First-principles data

Al3Si4Sb3 [P3, no. 143] | r2SCAN+rVV10 | net spin moment: 0.00 Bohr magnetons per atom
LaHfSbO6 [P21/m, no. 11] | r2SCAN+rVV10 | net spin moment: 0.00 Bohr magnetons per atom
Sc2SeS2 [C2/m] | r2SCAN+rVV10 | net spin moment: 0.00 Bohr magnetons per atom
barium chromium osmium oxide (Ba2CrOsO6) [P63mc, no. 186] | DFT-r2SCAN | net spin moment: 0.00 Bohr magnetons per atom
ScNiAs [P-62m] | r2SCAN+rVV10 | net spin moment: 0.00 Bohr magnetons per atom
Ac2O2Se [P63/mmc, no. 194] | r2SCAN+rVV10 | net spin moment: 0.00 Bohr magnetons per atom
strontium lanthanum tantalum oxide (Sr2LaTaO6) [P21, no. 4] | DFT-r2SCAN | net spin moment: 0.00 Bohr magnetons per atom
Ti2Co2NiCuInGa [Pmm2, no. 25] | DFT-r2SCAN | net spin moment: 0.34 Bohr magnetons per atom
K8Pb2O7(O2) [P1] | DFT-r2SCAN | net spin moment: 0.00 Bohr magnetons per atom
magnesium zinc oxide (MgZn2O3) [Cmc21, no. 36] | DFT-r2SCAN | net spin moment: 0.00 Bohr magnetons per atom
chalcopyrite MgSiN2 [I-42d, no. 122] | DFT-r2SCAN | net spin moment: 0.00 Bohr magnetons per atom
Sc2RhIr11Sn2B2 [Cm, no. 8] | DFT-r2SCAN | net spin moment: 0.00 Bohr magnetons per atom
Cu5FeSc2Ga4O13 [P-6m2, no. 187] | r2SCAN+U | net spin moment: 0.00 Bohr magnetons per atom
iridium silicide (Ir3Si2) [P-3m1, no. 164] | DFT-r2SCAN | net spin moment: 0.00 Bohr magnetons per atom
intermetallic NaZnBi6 [R-3m, no. 166] | DFT-r2SCAN | net spin moment: 0.00 Bohr magnetons per atom
Ca2Ge2O6(O2) [R3, no. 146] | DFT-r2SCAN (remark: the magnetic order is undecided) | net spin moment: 0.08 Bohr magnetons per atom